1. a Ge dangling bond (backed by two Ge and one Si) near the interface of SiO2 on relaxed Si0.25Ge0.75(001), 0.5 Å into the Si0.25Ge0.75 from interface 2: HISS (remark: one site in one model; one charge is only metastable; the same calculation in HSE06 failed its lab check on Si and SiC) transition level above valence band of Si0.25Ge0.75 (+1/0) -0.32 eV